Calculated properties

With r2SCAN, we obtain for the (11-20) face of Ag4CuIn3 (P3m1, #156) (film thickness 4.6 Å) a theoretical bandgap energy of 0.00 eV. Calculations on the Lu_{Cr} defect in bcc Cr (1 out of 32) with PET-OMat-S (machine-learned potential) yield a substitution energy of 2.84 eV.